## VSbO5 (Cc, #9)
r²SCAN+U results
bulk modulus B0: 144 GPa

## Hf4BN3 (Pm-3m, #221)
r2SCAN meta-GGA results
bulk modulus B0: 251 GPa

## MgNiP2O7 (C2, #5)
r²SCAN+U results
bulk modulus B0: 140 GPa

## ZrGeSi (Cmcm)
DFT (PBEsol) results
bulk modulus B0: 128 GPa

## SrMgSbCl (P63mc)
r²SCAN+rVV10 results
bulk modulus B0: 36 GPa

## Zr2Te (P4/nmm, #129)
r²SCAN+rVV10 results
bulk modulus B0: 63 GPa

## PbBiScO6 (P42nm, #102)
r²SCAN+rVV10 results
bulk modulus B0: 165 GPa

## Li2PtGa (P63/mmc, #194)
r2SCAN meta-GGA results
bulk modulus B0: 68 GPa

## Ba2TiO3(O2) (P212121, #19)
r2SCAN meta-GGA results
bulk modulus B0: 68 GPa

## Ni2GeTe (P3m1, #156)
r2SCAN meta-GGA results
bulk modulus B0: 87 GPa

## La11Se12S4 (P-4, #81)
DFT (PBEsol) results
bulk modulus B0: 69 GPa

## LiHg2 (P6/mmm, #191)
r2SCAN meta-GGA results
bulk modulus B0: 41 GPa

## LiSr7Bi3Te3 (R3, #146)
r²SCAN+rVV10 results
bulk modulus B0: 31 GPa

## TlCd2O2(BO3) (P2/m, #10)
r2SCAN meta-GGA results
bulk modulus B0: 133 GPa

## K3Sr5Ge4Ta4O24 (P-43m)
r2SCAN meta-GGA results
bulk modulus B0: 196 GPa

## Pt5GeSb (P4/mmm, #123)
r2SCAN meta-GGA results
bulk modulus B0: 204 GPa

## Mg2As2O7 (P21/c)
r2SCAN meta-GGA results
bulk modulus B0: 98 GPa

## Hf4P3N2 (P63/mmc)
r2SCAN meta-GGA results
bulk modulus B0: 159 GPa

## TbY3Al8 (R3m, #160)
r2SCAN meta-GGA results
bulk modulus B0: 86 GPa

## Ti8Nb3SbO26 (P2/m)
r2SCAN meta-GGA results
bulk modulus B0: 185 GPa

## V2GeP3 (Cm, #8)
r2SCAN meta-GGA results
bulk modulus B0: 139 GPa

## Fe2Al3 (I4/mmm, #139), without spin polarization
r2SCAN meta-GGA results
bulk modulus B0: 172 GPa

## HfTi2Mo3C6 (P63/mcm, #193)
r2SCAN meta-GGA results
bulk modulus B0: 311 GPa

## TiWBC (Cmcm, #63)
r2SCAN meta-GGA results
bulk modulus B0: 297 GPa

## La2YThN4 (Imma, #74)
r2SCAN meta-GGA results
bulk modulus B0: 152 GPa

## KY2CuTeSe3 (Cmcm)
r²SCAN+rVV10 results
bulk modulus B0: 46 GPa

## Ir2Au2Be3 (I4/mmm, #139)
r2SCAN meta-GGA results
bulk modulus B0: 195 GPa

## MgFe (P6/mmm, #191)
DFT (PBEsol) results
bulk modulus B0: 67 GPa

## M'-DyTaO4
r2SCAN meta-GGA results
bulk modulus B0: 165 GPa

## Ca3PbSnAs2Se2 (P-3m1)
r²SCAN+rVV10 results
bulk modulus B0: 46 GPa

## full-Heusler Fe2TaAl (Fm-3m, #225)
r2SCAN meta-GGA results
bulk modulus B0: 242 GPa

## VNiPt2 (I4/mmm, #139)
r2SCAN meta-GGA results
bulk modulus B0: 241 GPa